{"compound": "Ruddlesden-Popper Ba2SnO4", "space_group": "I4/mmm", "method": "HSE06 hybrid DFT", "calculated band gap [eV]": 4.43}
{"compound": "SrCaO2", "space_group": "P4/mmm", "system": "1 + 1 superlattice", "method": "HSE06 hybrid DFT", "calculated band gap [eV]": 4.87}
{"compound": "YPd2Al", "space_group": "P63/mmc", "system": "at 9 GPa", "method": "r2SCAN meta-GGA", "remark": "without LO-TO splitting", "top optical phonon [cm⁻¹]": 320}
{"compound": "YMnCo4", "space_group": "F-43m", "method": "LDA+U", "net moment [μB per atom]": 1.29}
{"compound": "HgAt2", "space_group": "P42/nmc", "method": "PET-MAD-S 1.6+D3(BJ) (machine-learned potential)", "shear modulus (Hill average) [GPa]": 3.49, "Young's modulus (Hill average) [GPa]": 9.79, "elastic constant C11 [GPa]": 23.18, "elastic constant C12 [GPa]": 11.40, "elastic constant C13 [GPa]": 15.32, "elastic constant C33 [GPa]": 19.93}
{"compound": "BAl3Sb4", "space_group": "R3m", "method": "DFT (PBEsol)", "lowest optical phonon at the zone centre (negative if imaginary) [cm⁻¹]": 39.14}
{"compound": "CsKRb2Na4Te4", "space_group": "I4mm", "method": "r2SCAN meta-GGA", "lowest optical phonon at the zone centre (negative if imaginary) [cm⁻¹]": 44.86, "mean electronic relative permittivity": 3.878, "long-wavelength refractive index (mean over directions)": 1.969, "birefringence (extraordinary less ordinary index)": -0.017}
{"compound": "tantalum ruthenium silicide TaRu5Si4", "space_group": "P4/mmm", "method": "HSE06 hybrid DFT", "remark": "without LO-TO splitting", "top optical phonon [cm⁻¹]": 468}
{"compound": "VCo2Zn", "space_group": "P4/mmm", "system": "+1.5% shear strain between [110] and [001]", "method": "DFT (PBEsol)", "density of states within about 0.2 eV of the Fermi level [states/eV per atom]": 1.227, "mean Fermi velocity [10⁵ m/s]": 1.619, "energy relative to the unstrained cell [meV/atom]": 0.694, "shear stress [GPa]": 1.333}
{"compound": "intermetallic Mo2Ir", "space_group": "P-6m2", "method": "r2SCAN meta-GGA", "lowest optical phonon at the zone centre (negative if imaginary) [cm⁻¹]": -38.27}
{"compound": "silver indium diselenide (AgInSe2)", "space_group": "R-3m", "method": "r2SCAN meta-GGA", "lowest optical phonon at the zone centre (negative if imaginary) [cm⁻¹]": 34.39}
{"compound": "SrAuLiSi2", "space_group": "I-4m2", "method": "DFT (PBEsol)", "elastic constant C33 [GPa]": 138.4, "elastic constant C44 [GPa]": 57.88, "Drude plasma energy (mean over directions) [eV]": 4.740, "Drude plasma energy (in the basal plane) [eV]": 4.453, "Drude plasma energy (along c) [eV]": 5.267, "resistivity times mean free path, ρλ (mean over directions) [10⁻¹⁶ Ω m²]": 15.75}
{"compound": "yttrium zirconium boride YZrB4", "space_group": "Immm", "method": "SevenNet-0 (machine-learned potential)", "energy of formation [eV per atom]": -0.78}
{"compound": "YHf2N3", "space_group": "P-3m1", "method": "WC", "density of states within about 0.2 eV of the Fermi level [states/eV per atom]": 0.251}
{"compound": "intermetallic La5Ag", "space_group": "P4/mmm", "system": "+1% (110) biaxial strain", "method": "HSE12s", "calculated band gap [eV]": 0.00}
{"compound": "K2ThCl4IBr", "space_group": "Cm", "method": "DD-PBE0", "calculated smallest direct gap [eV]": 7.199}